Computed values

r²SCAN with semicore states gives an O atom (bonded to 1 In, 2 Ga and 1 Zn at 1.88 to 2.28 Å) in a-InGaZnO4 obtained at a quenching rate of 270 K ps⁻¹ (quenched, defect-free, sample ID 4) (remark: such values missed their lab check; a learned potential made the glass) a C_Q(¹⁷O) of 4.89 MHz.